First-principles data

## CsIr2Al9 in P6/mmm
DFT-r2SCAN results
shear modulus: 48 GPa
Young's modulus: 121 GPa

## Sm2Pt3Ge5 in Ibam
DFT-r2SCAN results
shear modulus: 44 GPa
Young's modulus: 117 GPa

## Ca2Ti5O9 in P-1
r2SCAN+U results
shear modulus: 90 GPa
Young's modulus: 229 GPa

## Co3Pd in P63/mmc
DFT-r2SCAN results
shear modulus: 79 GPa
Young's modulus: 210 GPa

## La2O in P4/mmm
r2SCAN+rVV10 results
shear modulus: 32 GPa
Young's modulus: 84 GPa

## Ti3CuAu2 in Pmma
DFT-r2SCAN results
shear modulus: 50 GPa
Young's modulus: 135 GPa

## Ca3BiBO3 in P6_3/mmc
DFT-r2SCAN results
shear modulus: 44 GPa
Young's modulus: 107 GPa

## Ni6Cu3Ga2Si in Immm
DFT-r2SCAN results
shear modulus: 77 GPa
Young's modulus: 206 GPa

## Sn4Sb2Te in R-3m
r2SCAN+rVV10 results
shear modulus: 30 GPa
Young's modulus: 74 GPa

## LuZr3N4 in Pm-3m
DFT (LDA) results
shear modulus: 176 GPa
Young's modulus: 434 GPa

## RhPdSi in F-43m
DFT-r2SCAN results
shear modulus: 68 GPa
Young's modulus: 183 GPa

## ZrIr2SnSb2 in P-4m2
r2SCAN+rVV10 results
shear modulus: 46 GPa
Young's modulus: 126 GPa

## ZrIrAl in Pnma
DFT-r2SCAN results
shear modulus: 40 GPa
Young's modulus: 112 GPa

## CuZn2ScO4 in P-3m1
r2SCAN+rVV10 results
shear modulus: 44 GPa
Young's modulus: 122 GPa

## ordered Mg0.5Hg0.5Ge0.5Si0.5As0.5P1.5 in P1
r2SCAN+rVV10 results
shear modulus: 37 GPa
Young's modulus: 95 GPa

## CuScTi2S6 in P1
DFT-r2SCAN results
shear modulus: 31 GPa
Young's modulus: 77 GPa

## CsSc6Se8 in P2/m
DFT-r2SCAN results
shear modulus: 22 GPa
Young's modulus: 57 GPa

## BaGe2Se5 in Fd-3m
r2SCAN+rVV10 results
shear modulus: 14 GPa
Young's modulus: 36 GPa

## Mg2Cu in Fddd
DFT-r2SCAN results
shear modulus: 34 GPa
Young's modulus: 85 GPa

## BiCu2SbS4 in P2_1/m
r2SCAN+D4 results
shear modulus: 28 GPa
Young's modulus: 73 GPa

## Na2V2As2O in I4/mmm
DFT-r2SCAN results
shear modulus: 37 GPa
Young's modulus: 94 GPa

## Sm2MnRhO6 in P2_1/c
DFT-r2SCAN results
shear modulus: 59 GPa
Young's modulus: 160 GPa

## Ba2CdZrO5 in Ima2
DFT-r2SCAN results
shear modulus: 48 GPa
Young's modulus: 126 GPa

## Sr7Pd5Pt12 in P-43m
DFT-r2SCAN results
shear modulus: 49 GPa
Young's modulus: 130 GPa

## Ba2SnGeO6 in Fm-3m
DFT-r2SCAN results
shear modulus: 110 GPa
Young's modulus: 271 GPa

## CsRb(SH)(SeH) in P2_1
r2SCAN+rVV10 results
shear modulus: 5 GPa
Young's modulus: 14 GPa

## CsAg3Se2 in C2/m
r2SCAN+rVV10 results
shear modulus: 14 GPa
Young's modulus: 38 GPa

## Hf5Pt2Cu3In3Pb2 in Cm
r2SCAN+rVV10 results
shear modulus: 67 GPa
Young's modulus: 170 GPa

## TlSc5O8 in C2/m
DFT-r2SCAN results
shear modulus: 52 GPa
Young's modulus: 134 GPa

## V5Re4S in Cmcm
DFT-PBEsol results
shear modulus: 146 GPa
Young's modulus: 374 GPa

## Be2CdGe5As2Te2 in P-4m2
r2SCAN+rVV10 results
shear modulus: 39 GPa
Young's modulus: 98 GPa

## MnCo10Al9 in P1
DFT-r2SCAN results
shear modulus: 107 GPa
Young's modulus: 265 GPa